Compound & Case & Functional & Remark & Result \\
\hline
the reaction CH3OH* → CH2OH* + H* on Rh(111) precovered with 1.9 acac per nm² & 1.57 nm² cell, acac: acetylacetonate & harmonic transition-state theory on RPBE//rev-vdW-DF2 & the barrier may be too high, as the path starts above the reactants' lowest state; any barrier to entering the layer is left out & log10 of the reaction probability per collision from the gas (300 °C, if the layer doesn't block it) -9.7 \\
MoO$_2$Cl$_2$(ads) → MoOCl$_2$(ads) + O(ads) on Mo(110) at a C$_2$H$_5$ precoverage of 3.6 nm⁻² & 1.12 nm² cell & harmonic transition-state theory on rev-vdW-DF2 & this method missed its lab check on clean surfaces' barriers; the layer rearranges into a higher form than its reference, and a lower one may exist; may be too fast, as any rise to the separated fragments isn't counted & log10 of the reaction probability per collision from the gas (300 °C, if the layer doesn't block it) 0.0 \\
the reaction Ru(CH2CHCH2)2(cod)* → Ru(cyclo[CCH2CH2CHCHCH2CH2CH])(CH2CHCH2)2* + H* on Ru(0001) precovered with 7.5 CO per nm² & 1.59 nm² cell, cod: 1,5-cyclooctadiene & harmonic transition-state theory on RPBE//rev-vdW-DF2 & the barrier may be too high, as the path starts above the reactants' lowest state; any barrier to entering the layer is left out; may be too fast, as any rise to the separated fragments isn't counted & log10 of the reaction probability per collision from the gas (300 °C, if the layer doesn't block it) -39.1 \\
the reaction MoF5* → MoF4* + F* on Si-terminated Mo3Si(110) precovered with 14.8 H per nm² & 1.35 nm² cell & harmonic transition-state theory on rev-vdW-DF2 & this method missed its lab check on clean surfaces' barriers; the layer rearranges into a higher form than its reference, and a lower one may exist; may be too fast, as any rise to the separated fragments isn't counted; further bonds break past the saddle & log10 of the reaction probability per collision from the gas (300 °C, if the layer doesn't block it) 0.0 \\
the reaction Sc(Me-amd)Cp2* → ScCp2* + Me-amd* on Al/Sc-terminated Al3Sc(111) precovered with 6.9 CH3 per nm² & 2.03 nm² cell, Me-amd: N,N'-dimethylacetamidinate & harmonic transition-state theory on RPBE//rev-vdW-DF2 & the layer rearranges into a higher form than its reference, and a lower one may exist; DFT didn't follow the whole path; may be too fast, as any rise to the separated fragments isn't counted & log10 of the reaction probability per collision from the gas (300 °C, if the layer doesn't block it) -50.1 \\
elementary step N$_2$H$_4$* → NH$_2$NH* + H* on Cl-covered Ir(111) with 7.8 preadsorbed Cl atoms per nm² & 1.03 nm² cell & harmonic transition-state theory on rev-vdW-DF2 & this method missed its lab check on clean surfaces' barriers; the barrier may be too high, as the path starts above the reactants' lowest state; the layer rearranges into a higher form than its reference, and a lower one may exist; the search may have missed a lower arrangement of the layer; any barrier to entering the layer is left out & log10 of the reaction probability per collision from the gas (300 °C, if the layer doesn't block it) -0.1 \\
the reaction Al(CH3)2Cl* → Al(CH3)Cl* + CH3* on Al/Rh-terminated RhAl(110) precovered with 15.8 Rh per nm² & 1.01 nm² cell & harmonic transition-state theory on optB88-vdW//rev-vdW-DF2 & the same calculation in rev-vdW-DF2 missed its lab check on clean surfaces' barriers; no saddle, as the path falls straight to the products; may be too fast, as any rise to the separated fragments isn't counted & log10 of the reaction probability per collision from the gas (300 °C) 0.0 \\
surface reaction SiH$_3$Cl* → SiH$_3$* + Cl* on CsCl-type RuSi (110), Ru/Si-terminated, carrying 12.3 F per nm² beforehand & 0.97 nm² cell & harmonic transition-state theory on RPBE//rev-vdW-DF2 & the layer has a lower arrangement that the search missed; the barrier may be far too high, as the path may not begin at the reactant's lowest pose; the surface itself rearranges; counts from the reactant's rearranged layer; the top may be too high, as its layer is in a higher form than the reactant's; may include a further rebuilding of the surface; only an estimate, as no saddle converged & log10 of the reaction probability per collision from the gas (300 °C, if the layer doesn't block it) -26.7 \\
reaction Si2Cl6* → 2 SiCl3* on Si-terminated IrSi(011) (axes b < a < c) precovered with 7.6 Si per nm² & 1.57 nm² cell & harmonic transition-state theory on RPBE//rev-vdW-DF2 & only an estimate, as no saddle converged; may be too fast, as any rise to the separated fragments isn't counted & log10 of the reaction probability per collision from the gas (300 °C) -20.5 \\
reaction Ni(CH2CHCH2)(Cp)* → Ni(cyclo[CCHCHCHCH])(CH2CHCH2)* + H* on Al/Ni-terminated NiAl(110) precovered with 22.4 Ni per nm² & 0.94 nm² cell & harmonic transition-state theory on optB88-vdW//rev-vdW-DF2 & the same calculation in rev-vdW-DF2 missed its lab check on clean surfaces' barriers; the barrier may be too high, as the path starts above the reactants' lowest state; only an estimate, as no saddle converged; may be too fast, as any rise to the separated fragments isn't counted & log10 of the reaction probability per collision from the gas (300 °C) 0.0 \\
reaction Ni(CH2CHCH2)(Cp)* → Ni(cyclo[CCHCHCHCH])(CH2CHCH2)* + H* on Ni-terminated δ-Ni2Si(100) (axes b < a < c) precovered with 1.9 CH2CHCH2 per nm² & 1.05 nm² cell & harmonic transition-state theory on r2SCAN+rVV10//rev-vdW-DF2 & the same calculation in rev-vdW-DF2 missed its lab check on clean surfaces' barriers; the barrier may be too high, as the path starts above the reactants' lowest state; may be too fast, as any rise to the separated fragments isn't counted & log10 of the reaction probability per collision from the gas (300 °C, if the layer doesn't block it) 0.0 \\
surface reaction Rh(CH$_2$CHCH$_2$)(CO)$_2$* ⟶ Rh(CH$_2$CCH$_2$)(CO)$_2$* + H* over Si-terminated MnP-type RhSi (011) (b < a < c) bearing 12.6 Si per nm² of precoverage & 1.58 nm² cell & harmonic transition-state theory on rev-vdW-DF2 & this method missed its lab check on clean surfaces' barriers; the barrier may be too high, as the path starts above the reactants' lowest state; the search may have missed a lower arrangement of the layer; may be too fast, as any rise to the separated fragments isn't counted & log10 of the reaction probability per collision from the gas (300 °C) -4.5 \\
SiHCl$_3$* → SiCl$_3$* + H* on the Si-terminated NiSi$_2$(111) surface with 5.2 CH$_2$CHCH$_2$/nm² preadsorbed & 1.15 nm² cell & harmonic transition-state theory on r2SCAN+rVV10//rev-vdW-DF2 & the same calculation in rev-vdW-DF2 missed its lab check on clean surfaces' barriers; the layer has a lower arrangement that the search missed; the surface itself rearranges; the search may have missed a lower arrangement of the layer; no saddle was found on the path; may be too fast, as any rise to the separated fragments isn't counted & log10 of the reaction probability per collision from the gas (300 °C, if the layer doesn't block it) -7.3 \\
Ta(CH$_3$)$_3$Cl$_2$* → Ta(CH$_2$)(CH$_3$)$_2$Cl$_2$* + H* on Cl-precovered, Al-terminated Al$_3$Ta(110) (7.2 Cl/nm²) & 1.4 nm² cell & harmonic transition-state theory on rev-vdW-DF2 & this method missed its lab check on clean surfaces' barriers; the layer has a lower arrangement that the search missed; the surface itself rearranges; counts from the reactant's rearranged layer; may include a further rebuilding of the surface; a lower path may have been missed; may be too fast, as any rise to the separated fragments isn't counted & log10 of the reaction probability per collision from the gas (300 °C, if the layer doesn't block it) -11.6 \\
reaction Si2H6* → 2 SiH3* on Si-terminated tetragonal MoSi2(112) precovered with 4.0 N(CH3)2 per nm² & 1.24 nm² cell & harmonic transition-state theory on RPBE//rev-vdW-DF2 & the barrier may be too high, as the path starts above the reactants' lowest state & log10 of the reaction probability per collision from the gas (300 °C, if the layer doesn't block it) -28.9 \\
reaction Co(acac)2* → Co(acac)* + acac* on Co/Si-terminated CoSi(100) precovered with 10.2 H per nm² & 1.56 nm² cell, acac: acetylacetonate & harmonic transition-state theory on RPBE//rev-vdW-DF2 & DFT didn't follow the whole path; may be too fast, as any rise to the separated fragments isn't counted & log10 of the reaction probability per collision from the gas (300 °C, if the layer doesn't block it) -27.3 \\
Cl loss from WOCl$_4$* to give WOCl$_3$* and Cl* on the Si-terminated (112) facet of tetragonal-phase WSi$_2$ already carrying 7.2 H adatoms per nm² & 1.24 nm² cell & harmonic transition-state theory on RPBE//rev-vdW-DF2 & the layer rearranges into a higher form than its reference, and a lower one may exist; any barrier to entering the layer is left out; DFT didn't follow the whole path; may be too fast, as any rise to the separated fragments isn't counted & log10 of the reaction probability per collision from the gas (300 °C, if the layer doesn't block it) -10.4 \\